At the HSE06 on r²SCAN geometries level, an O atom (bonded to 1 In and 2 Ga at 1.84 to 2.32 Å) in a-InGaZnO₄ (cooling rate 3 K/ps) (defect-free, quenched sample 8) (remark: such values missed their lab check; a learned potential made the glass) shows a ¹⁷O QCC (C_Q) of 4.15 MHz.